Calculated properties

| crystal | system | method | remark | b(⁹¹Zr) (axial hf coupling, A∥ = a + 2b) [MHz] |
|---|---|---|---|---|
| monoclinic zirconium(IV) oxide | Cl_{O}–F_{i} complex, charge -1, spin 1/2, on the O site with 3 Zr at a mean 2.09 Å, about C1 symmetry, nucleus: Zr with 7 O at 2.06 to 2.28 Å, 3.16 Å from the atom with the most spin | PBEsol on HSE06 geometries | hardly checked against measurements for such a metal; the orbital term is left out, and may be large; the isotropic part lacks core polarization | -5.42 |